Simulation summary

PBE run on zincblende SiGe, (110) face, d_slab = 5.9 Å, hydrogen termination finished: nucleus-to-nucleus film thickness excluding hydrogen atoms = 3.902 angstrom, closest contact distance among atoms other than hydrogen = 2.410 angstrom
PBE run on R8 Si, (10-11) face, d_slab = 19.8 Å, hydrogen termination finished: nucleus-to-nucleus film thickness excluding hydrogen atoms = 18.76 angstrom, closest contact distance among atoms other than hydrogen = 2.326 angstrom
PBE run on 3C-SiC (F-43m), (110) surface, 4.6 Å film, hydrogen-capped finished: nucleus-to-nucleus film thickness excluding hydrogen atoms = 3.072 angstrom, closest contact distance among atoms other than hydrogen = 1.879 angstrom
PBE run on 4H-Ge, (0001) face, d_slab = 13.3 Å, hydrogen termination finished: nucleus-to-nucleus film thickness excluding hydrogen atoms = 10.70 angstrom, closest contact distance among atoms other than hydrogen = 2.477 angstrom
PBE run on C (Fd-3m), (111) surface, 6.2 Å film, hydrogen-capped finished: nucleus-to-nucleus film thickness excluding hydrogen atoms = 4.599 angstrom, closest contact distance among atoms other than hydrogen = 1.538 angstrom
r2SCAN run on GeSi3 (Pmn2_1), (100) face, d_slab = 3.9 Å, hydrogen termination finished: nucleus-to-nucleus film thickness excluding hydrogen atoms = 1.931 angstrom, closest contact distance among atoms other than hydrogen = 2.335 angstrom